Simulation summary

In4TiZr3Si6Te2 (Pm, #6) by r2SCAN+rVV10 => theoretical density 5.93 g/cm3, decomposition energy (negative if stable) 44 meV/atom, crystal binding energy relative to isolated atoms 4.76 eV/atom, electronic DOS g(EF) 0.30 per eV per atom
WInO3 (Pm-3m, #221) by DFT-r2SCAN => theoretical density 9.17 g/cm3, decomposition energy (negative if stable) 213 meV/atom, crystal binding energy relative to isolated atoms 5.45 eV/atom, electronic DOS g(EF) 0.22 per eV per atom
ThNiAuGaAl (P4/nmm) by DFT-r2SCAN => theoretical density 10.55 g/cm3, decomposition energy (negative if stable) 72 meV/atom, crystal binding energy relative to isolated atoms 4.76 eV/atom, electronic DOS g(EF) 0.60 per eV per atom
K2MgSe2 (Ibam) by r2SCAN+rVV10 => theoretical density 2.85 g/cm3, decomposition energy (negative if stable) -30 meV/atom, crystal binding energy relative to isolated atoms 3.27 eV/atom
Sn3Hf5 (P63/mcm, #193) by DFT-r2SCAN => theoretical density 11.87 g/cm3, decomposition energy (negative if stable) -24 meV/atom, electronic DOS g(EF) 0.45 per eV per atom
Th3P4-type hafnium(IV) nitride by DFT-PBEsol => theoretical density 13.35 g/cm3, decomposition energy (negative if stable) 26 meV/atom; vs experiment: density 13.06 g/cm³ (cubic (c-Hf3N4))
Mg8EuSr7O16 (Pm, #6) by DFT-r2SCAN => theoretical density 4.78 g/cm3, decomposition energy (negative if stable) 92 meV/atom, crystal binding energy relative to isolated atoms 5.19 eV/atom
lanthanum beryllate (C2/c, #15) by DFT-r2SCAN => theoretical density 6.07 g/cm3, decomposition energy (negative if stable) 10 meV/atom, crystal binding energy relative to isolated atoms 6.66 eV/atom; vs experiment: density 6.061 g/cm³ (monoclinic, single crystal)
MoSnAs22Te12Se24 (P1, #1) by r2SCAN+rVV10 => theoretical density 5.61 g/cm3, decomposition energy (negative if stable) 24 meV/atom, crystal binding energy relative to isolated atoms 2.98 eV/atom
Nb5Si3P (P63/mcm, #193) by DFT-r2SCAN => theoretical density 6.86 g/cm3, decomposition energy (negative if stable) 100 meV/atom, crystal binding energy relative to isolated atoms 6.20 eV/atom, electronic DOS g(EF) 0.57 per eV per atom
LaC9 (P-62m, #189) by r2SCAN+rVV10 => theoretical density 3.65 g/cm3, decomposition energy (negative if stable) 33 meV/atom, crystal binding energy relative to isolated atoms 7.45 eV/atom, electronic DOS g(EF) 0.17 per eV per atom
CuLuS2 (P2/m, #10) by DFT-r2SCAN => theoretical density 6.42 g/cm3, decomposition energy (negative if stable) 6 meV/atom, crystal binding energy relative to isolated atoms 5.07 eV/atom
ZrGa2Ge (I-4m2) by DFT-r2SCAN => theoretical density 7.30 g/cm3, decomposition energy (negative if stable) 77 meV/atom, crystal binding energy relative to isolated atoms 4.24 eV/atom, electronic DOS g(EF) 0.20 per eV per atom
Pt4Ni (C2/m, #12) by DFT-r2SCAN => theoretical density 19.04 g/cm3, decomposition energy (negative if stable) 3 meV/atom, crystal binding energy relative to isolated atoms 5.56 eV/atom, electronic DOS g(EF) 0.78 per eV per atom
Ca4LiNaRb2I12 (P21/c, #14) by r2SCAN+rVV10 => theoretical density 3.93 g/cm3, decomposition energy (negative if stable) 17 meV/atom, crystal binding energy relative to isolated atoms 3.27 eV/atom
actinium oxyfluoride (R-3m, #166) by DFT-r2SCAN => theoretical density 8.17 g/cm3, decomposition energy (negative if stable) -59 meV/atom, crystal binding energy relative to isolated atoms 6.55 eV/atom; vs experiment: AcOF (Fm-3m): density 8.28 g/cm³ (298 K)
Ba3Ge2Se2 (P2/c, #13) by DFT-r2SCAN => theoretical density 4.61 g/cm3, decomposition energy (negative if stable) 111 meV/atom, crystal binding energy relative to isolated atoms 4.23 eV/atom
As4TeSe5 (Cm) by r2SCAN+rVV10 => theoretical density 5.41 g/cm3, decomposition energy (negative if stable) 9 meV/atom, crystal binding energy relative to isolated atoms 2.92 eV/atom
Ba2Pt3 (Cmce) by r2SCAN+rVV10 => theoretical density 11.54 g/cm3, decomposition energy (negative if stable) -19 meV/atom, crystal binding energy relative to isolated atoms 5.44 eV/atom, electronic DOS g(EF) 0.26 per eV per atom
Be3Y4O9 (R3, #146) by DFT-r2SCAN => theoretical density 4.76 g/cm3, decomposition energy (negative if stable) 162 meV/atom, crystal binding energy relative to isolated atoms 6.71 eV/atom
Os2B (P63/mmc, #194) by DFT-r2SCAN => theoretical density 18.68 g/cm3, crystal binding energy relative to isolated atoms 7.54 eV/atom, electronic DOS g(EF) 0.397 per eV per atom
InGeAsO6 (P-31c, #163) by r2SCAN+rVV10 => theoretical density 6.36 g/cm3, decomposition energy (negative if stable) -14 meV/atom, crystal binding energy relative to isolated atoms 4.75 eV/atom
Bi4ZnPd15 (P4/mmm, #123) by DFT-r2SCAN => theoretical density 12.42 g/cm3, decomposition energy (negative if stable) 10 meV/atom, crystal binding energy relative to isolated atoms 3.86 eV/atom, electronic DOS g(EF) 0.44 per eV per atom
WSi2N4 (R3m, #160) by r2SCAN+rVV10 => theoretical density 6.81 g/cm3, decomposition energy (negative if stable) 29 meV/atom, crystal binding energy relative to isolated atoms 6.46 eV/atom